Simulation summary

We ran LAK with a full core hole on r2SCAN geometries on an O atom (neighbours Zn at 1.92 Å (which has 4 O), In at 2.07 Å (5 O), In at 2.20 Å (6 O)) in InGaZnO4 quenched into the amorphous state at 270 K ps⁻¹ (defect-free, melt-quenched sample 1, broadened by 1 eV, energy scale aligned to the experimental peak of ZnO) (remark: such values missed their lab check; a learned potential made the glass) and found that its O K-edge onset energy (σ = 0.25 Mb) is 531.25 eV, its O K-edge absorption centroid position in the 528–548 eV window is 538.34 eV, its energy of the 1st of 2 peaks in the oxygen K-edge X-ray absorption spectrum is 533.1 eV and its photon energy of O K-edge absorption peak 2 of 2 is 537.7 eV.